Within r2SCAN shifted to the HSE06 gap, YCuS₂ in P3m1 is found to have a n⊥c (λ = 589 nm) of 2.87 and a refractive index at 589 nm for light polarized along c of 2.92.